According to r²SCAN, the (111) aluminum arsenide surface (F4̄3m) (19.7 Å slab, with a stepped cut in a cell of 8.03 × 8.03 Å at 60°, on one of the slab's two faces, for the As atom 0.06 Å below the outermost atom) (remark: may depend on the slab's thickness) has a Bader charge of -2.02 e and a shortest As-Al distance of 2.495 Å.

According to r²SCAN, the (111) boron nitride surface (F4̄3m) (18.8 Å slab, with a stepped cut in a cell of 5.11 × 5.11 Å at 60°, on one of the slab's two faces, for the outermost N atom) (remark: may depend on the slab's thickness; the slab has begun to turn into another phase) has a Bader charge of -2.27 e and a shortest N-B distance of 1.453 Å.

According to r²SCAN, the (311) carbon surface (Fd3̄m) (18.2 Å slab, cut between atomic planes 0.80 Å apart, reconstructed in a cell of 4.36 × 5.03 Å at 107°, for the C atom 0.80 Å below the outermost atom) has a Bader charge of 0.03 e and a shortest C-C distance of 1.454 Å.